Simulation summary

Calculations on thermal ALD of CuAl2 on Al-terminated θ-CuAl2(001) from Cu(acac)2, then Al(C2H5)3 (doses: 10 Pa for 2 s then 100 Pa for 10 s, with 5 s purges, acac: acetylacetonate) with a mean-field microkinetic model on r²SCAN+rVV10//rev-vdW-DF2 (worse than guessing on published processes) (remark: this model missed its lab check; the precursor already loosens a ligand as it lands; the model has no sink for the precursor's carbon, so any that stays limits growth; saturation is unsure, as dense layers rebuild the surface; no growth of CuAl2, with solid C favoured; that may be false, as this functional puts deposition too far uphill) yield a net per-cycle Al growth at 300 °C of 0.00 atoms/nm² and a net per-cycle Cu growth at 300 °C of 0.00 atoms/nm². Calculations on thermal-mode ALD of NiAl, step 1 NiCl2, step 2 Al(CH3)3, step 3 H2, on the Al-terminated NiAl(100) growth surface (doses: 10 Pa for 2 s then 100 Pa for 10 s then 100 Pa for 10 s, with 5 s purges) with a mean-field microkinetic model on rev-vdW-DF2 (worse than guessing on published processes) (remark: this model missed its lab check; growth may be false or begin too cold, as the functionals may put it too far downhill; growth from the precursor alone may be false; saturation is unsure, as dense layers rebuild the surface; self-limited growth, with solid C favoured; the amount may depend on the film's assumed reach) yield a net per-cycle Al growth at 300 °C of 4.2 atoms/nm² and a net per-cycle Ni growth at 300 °C of 5.7 atoms/nm². Calculations on thermal ALD of Al3Ti on Al-terminated Al3Ti(110) from Ti(N(CH3)2)4, then Al(CH3CH(CH2)CH3)3 (doses: 10 Pa for 2 s then 100 Pa for 10 s, with 5 s purges) with a mean-field microkinetic model on r²SCAN+rVV10//rev-vdW-DF2 (worse than guessing on published processes) (remark: this model missed its lab check; the model has no sink for the precursor's carbon, so any that stays limits growth; saturation is unsure, as dense layers rebuild the surface; the cycles deposit an excess of the co-reactant's metal, with solid AlN favoured; the co-reactant alone keeps depositing its own metal; not yet steady) yield a net per-cycle Al growth at 300 °C of 890 atoms/nm², a net per-cycle Ti growth at 300 °C of 0.015 atoms/nm², a net per-cycle Al growth at 400 °C of 1500 atoms/nm² and a net per-cycle Ti growth at 400 °C of 0.00 atoms/nm². Calculations on thermal ALD of RhAl on Al/Rh-terminated RhAl(110) from Rh(Me-amd)(CO)2, then AlCl3, then H2 (doses: 10 Pa for 2 s then 100 Pa for 10 s then 100 Pa for 10 s, with 5 s purges, Me-amd: N,N'-dimethylacetamidinate) with a mean-field microkinetic model on optB88-vdW//rev-vdW-DF2 (worse than guessing on published processes) (remark: this model missed its lab check; growth from the precursor alone may be false; the precursor already loosens a ligand as it lands; the model has no sink for the precursor's carbon, so any that stays limits growth; unlimited, CVD-like growth from an endless supply of gas, off the film's composition, with solid AlN favoured) yield a net per-cycle Al growth at 200 °C of 0.20 atoms/nm² and a net per-cycle Rh growth at 200 °C of 340 atoms/nm².